Relaxed structures from a DFT study of cleavage through a sheet of Au on Ru sites in the (0001) plane of Ru (P63/mmc); 3.95 Au per nm² or 1 per 4 primitive cells of the plane, neutral cell, cut between atomic planes 2.13 Å apart

They can include metastable forms, forms that only their symmetry keeps from distorting, and reference structures, such as a clean host or a free molecule. Many lattices were held, and may come from another functional. Learned potentials proposed many of the starting structures, and made any amorphous part.

A slab (1 Au and 31 Ru atoms), relaxed in r2SCAN with the first 8 atoms held:
32
Lattice="5.4084 0 0 2.7042 4.6838 0 0 0 27.4" pbc="T T F"
Ru 1.353 0.78 12.641
Ru 4.057 0.78 12.641
Ru 2.705 3.122 12.641
Ru 5.409 3.122 12.641
Ru 2.705 1.561 14.771
Ru 5.409 1.561 14.771
Ru 4.057 3.903 14.771
Ru 6.761 3.903 14.771
Ru 2.701 1.563 6.336
Ru 5.413 1.563 6.336
Ru 4.057 3.903 6.341
Ru 6.761 3.899 6.336
Ru 1.353 0.779 8.378
Ru 4.057 0.78 8.388
Ru 2.706 3.123 8.378
Ru 5.408 3.123 8.378
Ru 2.705 1.561 10.514
Ru 5.409 1.561 10.514
Ru 4.057 3.903 10.523
Ru 6.761 3.903 10.514
Ru 1.353 0.775 16.89
Ru 4.057 0.78 16.902
Ru 2.71 3.125 16.89
Ru 5.405 3.125 16.89
Ru 2.715 1.556 18.994
Ru 5.4 1.556 18.994
Ru 4.057 3.903 19.04
Ru 6.761 3.914 18.994
Ru 1.353 0.767 21.077
Ru 2.717 3.129 21.077
Ru 5.398 3.129 21.077
Au 4.057 0.78 21.392

A periodic cell of the crystal with a sheet of the guest (AuRu31), relaxed in r2SCAN:
{"group": "P-6m2", "cell": {"a": 5.408, "c": 17.086}, "sites": [["Au", "1c", "1/3", "2/3", 0], ["Ru", "1d", "1/3", "2/3", 0.5], ["Ru", "2g", 0, 0, 0.1255], ["Ru", "2g", 0, 0, 0.3752], ["Ru", "2h", "1/3", "2/3", 0.2513], ["Ru", "3j", 0.334, 0.167, 0], ["Ru", "3k", 0.3334, 0.1667, 0.5], ["Ru", "6n", 0.3321, 0.1661, 0.2514], ["Ru", "6n", 0.5002, 0.0003, 0.3757], ["Ru", "6n", 0.5018, 0.0037, 0.1296]]}
